DFT results

r2SCAN+rVV10 predicts that Cs$_3$RbHg$_2$Cl$_8$ (P$\bar{3}$m1) has an electron effective mass of 0.65 m_e.
r²SCAN predicts that Na$_2$AgPtO$_4$ (P2/m) has an electron effective mass of 4.40 m_e.
r2SCAN+U predicts that Zn2CoAsO6 (C2/c) has an electron effective mass of 4.30 m_e.
r2SCAN+rVV10 predicts that GaPSe$_4$ (I$\bar{4}$) has an electron effective mass of 0.68 m_e.
r2SCAN+rVV10 gives C$_{18}$H$_{17}$ClN$_2$O$_2$ (P$\bar{1}$) an electron effective mass of 11.00 m_e.
r²SCAN gives CuAl$_2$Cr$_3$S$_8$ (R3m) an electron effective mass of 1.00 m_e.
r2SCAN+U gives Nd$_2$NiMnO$_6$ (P2$_1$/c) an electron effective mass of 1.60 m_e.
r²SCAN predicts that SrCuTiSe$_3$ (Cmcm) has an electron effective mass of 1.30 m_e.
r2SCAN+U predicts that cubic CsVF$_3$ has an electron effective mass of 2.50 m_e.
r²SCAN predicts that CuTiF$_6$ (copper(II) hexafluorotitanate) (P$\bar{1}$) has an electron effective mass of 14.00 m_e.
r2SCAN+rVV10 predicts that AlSeCl (C2/m) has an electron effective mass of 0.43 m_e.
r2SCAN+U predicts that ZnAlCrO$_4$ (Imma) has an electron effective mass of 1.50 m_e.
r2SCAN+rVV10 gives C$_{10}$H$_{10}$N$_2$O$_4$ (P$\bar{1}$) an electron effective mass of 4.60 m_e.
r2SCAN+rVV10 predicts that Fr$_2$AgAsBr$_6$ (Fm$\bar{3}$m) has an electron effective mass of 0.27 m_e.
r2SCAN+rVV10 predicts that CdGa$_2$Se$_2$S$_2$ (C2) has an electron effective mass of 0.21 m_e.
r2SCAN+rVV10 gives TcO$_3$Cl (P2$_1$/c) an electron effective mass of 5.40 m_e.
r²SCAN predicts that Sr$_3$GdRhO$_6$ (R$\bar{3}$c) has an electron effective mass of 4.90 m_e.
r2SCAN+U predicts that FeSeO$_4$ (ferrous selenate) (Pnma) has an electron effective mass of 0.52 m_e.
r2SCAN+rVV10 predicts that Y$_4$MnSe$_7$ (Cm) has an electron effective mass of 0.60 m_e.
r2SCAN+rVV10 predicts that Sc2PuCl6 (C2/m) has an electron effective mass of 5.10 m_e.
r²SCAN predicts that BaNi2S3 (Cmcm) has an electron effective mass of 3.70 m_e.
r2SCAN+rVV10 gives α-ADN ((NH$_4$)(N$_3$O$_4$)) an electron effective mass of 5.40 m_e.
r2SCAN+rVV10 predicts that CaMnTe$_2$ (P$\bar{3}$m1) has an electron effective mass of 0.51 m_e.
r²SCAN predicts that CsRb$_2$Ga$_9$ (I$\bar{4}$m2) has an electron effective mass of 0.52 m_e.
r2SCAN+rVV10 gives Cd2ZnSe2S (Cmc21) an electron effective mass of 0.14 m_e.
r2SCAN+rVV10 gives Tm$_2$(C$_2$O$_4$)$_3$·6H$_2$O (P$\bar{1}$) an electron effective mass of 6.70 m_e.
r2SCAN+U gives ZnWF$_6$ (R$\bar{3}$) an electron effective mass of 24.00 m_e.
r²SCAN predicts that K$_3$NaV$_2$O$_7$ (C2/m) has an electron effective mass of 6.70 m_e.
r²SCAN gives Pm$_2$NpN$_4$ (Pbam) an electron effective mass of 1.30 m_e.
r2SCAN+U gives LiTlMoF$_6$ (C2) an electron effective mass of 13.00 m_e.
r²SCAN gives Na$_2$ReH$_9$ (Pnma) an electron effective mass of 1.40 m_e.
r²SCAN gives LuHSe (P$\bar{6}$m2) an electron effective mass of 0.26 m_e.